Simulation summary

According to GGA-PBEsol, TaNbO5 (space group P21/m) (external pressure of 16 GPa) has an atomic volume of 12.9 Å³ per atom.
According to PBE+D3(BJ), Zn2SO4 (space group P2/c) has an orientationally averaged effective hole mass (harmonic average) of 0.675 m₀, a Hill shear modulus of 22.69 GPa and a Young's modulus (Voigt–Reuss–Hill average) of 59.43 GPa.